| Compound | Functional | Shortest Li-C distance to the leaving ligand in the reactant [Å] | Longest Li-C distance to the leaving ligand in the reactant [Å] | Total Wiberg-Mayer bond order to the leaving ligand | Bader charge on the leaving ligand in the reactant [e] | Electronic dissociation energy to unrelaxed fragments [kJ/mol] |
|---|---|---|---|---|---|---|
| the gas-phase reaction Li(EtCp) → Li + EtCp | PBE0-D3(BJ) | 2.077 | 2.097 | 0.24 | -0.87 | 359 |